At the PBEsol level, Cd substituting for In (site 1 of 3) in Sr5In3 (Fmmm) (1 in 12) shows a density of states within about 0.4 eV of the Fermi level of 1.103 states/eV per atom.

At the HISS level, substitutional P on the Te site ($\mathrm{P_{Te}}$) (site 1 of 6) in TiMo$_3$Se$_2$Te$_6$ (P3m1) (1/18 substitution) shows a density of states within about 0.4 eV of the Fermi level of 0.165 states/eV per atom.

According to r²SCAN, substitutional Zn on the Ge site ($\mathrm{Zn_{Ge}}$) in Mo$_4$GaGeC$_2$ (P-6m2) (1/4 substitution) has a density of states within about 0.4 eV of the Fermi level of 0.523 states/eV per atom.

According to r2SCAN+SOC, substitutional Hf on the Y site ($\mathrm{Hf_{Y}}$) in tetragonal YC$_2$ (I4/mmm) (1/8 substitution) has a density of states within about 0.4 eV of the Fermi level of 0.246 states/eV per atom.